Calculated properties

We ran RPBE on r2SCAN geometries on Pd diffusion by exchange with a vacancy in AlNTi$_2$ (P6$_3$/mmc, #194) (Al-site substitutional–vacancy pair, vacancy also on the Al site) (remark: the same calculation in r2SCAN missed its lab check; diffusion in real samples may be far faster) and found that its diffusion activation energy at the equilibrium vacancy concentration, bulk Al reference is 3.74 eV. We ran optB86b-vdW on r2SCAN geometries on Os diffusion by exchange with a vacancy in divanadium nitride (V$_2$N) (P$\bar{3}$1m, #162) (substitutional on the V site, paired with a V vacancy, chemical potentials limited by the elemental phases or spontaneous vacancy formation, competing compounds neglected) (remark: the same calculation in r2SCAN missed its lab check; diffusion in real samples may be far faster) and found that its activation energy of diffusion with equilibrium vacancies, V-rich is 5.28 eV and its activation energy of diffusion with equilibrium vacancies, N-rich is 3.64 eV. When Sn diffusion by exchange with a vacancy in tantalum mononitride (TaN) (P$\bar{6}$m2, #187) (at a N lattice site with a paired N vacancy, rich limits bounded by the pure elements or by spontaneously forming vacancies, no competing compounds included) is calculated with DFT-r2SCAN (remark: this method missed its lab check; may not be converged with the cell's size; a structure wasn't relaxed in its final electronic state; diffusion in real samples may be far faster), the activation energy of diffusion with equilibrium vacancies, Ta-rich is 6.50 eV and the activation energy of diffusion with equilibrium vacancies, N-rich is 9.15 eV. When Zn diffusion by exchange with a vacancy in titanium silicocarbide (Ti$_3$SiC$_2$) (P6$_3$/mmc, #194) (Si-site substitutional–vacancy pair, vacancy also on the Si site) is calculated with optB86b-vdW on r2SCAN geometries (remark: the same calculation in r2SCAN missed its lab check; diffusion in real samples may be far faster), the diffusion activation energy at the equilibrium vacancy concentration, bulk Si reference is 3.13 eV. When Ga diffusion by exchange with a vacancy in molybdenum phosphide (MoP) (P$\bar{6}$m2, #187) (at a P lattice site with a paired P vacancy, rich limits bounded by the pure elements or by spontaneously forming vacancies, no competing compounds included) is calculated with PBEsol on r2SCAN geometries (remark: the same calculation in r2SCAN missed its lab check; diffusion in real samples may be far faster), the activation energy of diffusion with equilibrium vacancies, Mo-rich is 3.61 eV and the activation energy of diffusion with equilibrium vacancies, P-rich is 5.13 eV. We ran RPBE on r2SCAN geometries on Pd diffusion by exchange with a vacancy in hafnium (Hf) (P6$_3$/mmc, #194) (Hf-site substitutional–vacancy pair, vacancy also on the Hf site) (remark: the same calculation in r2SCAN missed its lab check on differences between solutes) and found that its intrinsic diffusion activation energy (equilibrium vacancies) is 2.81 eV and its activation energy of diffusion at a fixed vacancy concentration is 0.57 eV. We ran PBEsol on r2SCAN geometries on Re diffusion by exchange with a vacancy in titanium trialuminide (TiAl$_3$) (I4/mmm, #139) (Re on an Al site next to an Al vacancy, the lowest-energy complex having Re shifted to Ti's site, μ limits set by elemental references or spontaneous vacancies, other phases excluded) (remark: the same calculation in r2SCAN missed its lab check; diffusion in real samples may be far faster) and found that its activation energy of diffusion with equilibrium vacancies, Ti-rich is 2.75 eV and its activation energy of diffusion with equilibrium vacancies, Al-rich is 3.29 eV. We ran RPBE on r2SCAN geometries on Cd diffusion by exchange with a vacancy in vanadium aluminum carbide (V$_2$AlC) (P6$_3$/mmc, #194) (Al-site substitutional–vacancy pair, vacancy also on the Al site) (remark: the same calculation in r2SCAN missed its lab check; diffusion in real samples may be far faster) and found that its diffusion activation energy at the equilibrium vacancy concentration, bulk Al reference is 3.36 eV. When vanadium diffusion by exchange with a vacancy in niobium trialuminide (NbAl$_3$) (I4/mmm, #139) (at an Al lattice site with a paired Al vacancy, rich limits bounded by the pure elements or by spontaneously forming vacancies, no competing compounds included) is calculated with DFT-r2SCAN (remark: this method missed its lab check; an upper bound; diffusion in real samples may be far faster), the activation energy of diffusion with equilibrium vacancies, Nb-rich is 2.90 eV and the activation energy of diffusion with equilibrium vacancies, Al-rich is 3.55 eV. When Ni diffusion by exchange with a vacancy in tungsten (W) (Pm$\bar{3}$n, #223) (W-site substitutional–vacancy pair, vacancy also on the W site) is calculated with optB86b-vdW on r2SCAN geometries (remark: the same calculation in r2SCAN missed its lab check on differences between solutes), the intrinsic diffusion activation energy (equilibrium vacancies) is 6.28 eV and the activation energy of diffusion at a fixed vacancy concentration is 2.67 eV. When Mg diffusion by exchange with a vacancy in AlCTi$_2$ (P6$_3$/mmc, #194) (Al-site substitutional–vacancy pair, vacancy also on the Al site) is calculated with optB86b-vdW on r2SCAN geometries (remark: the same calculation in r2SCAN missed its lab check; diffusion in real samples may be far faster), the diffusion activation energy at the equilibrium vacancy concentration, bulk Al reference is 3.79 eV. We ran optB86b-vdW on r2SCAN geometries on Bi diffusion by exchange with a vacancy in nickel monoaluminide (NiAl) (Pm$\bar{3}$m, #221) (at an Al lattice site with a paired Al vacancy, rich limits bounded by the pure elements or by spontaneously forming vacancies, no competing compounds included) (remark: the same calculation in r2SCAN missed its lab check; an upper bound; diffusion in real samples may be far faster) and found that its activation energy of diffusion with equilibrium vacancies, Ni-rich is 2.16 eV and its activation energy of diffusion with equilibrium vacancies, Al-rich is 3.22 eV.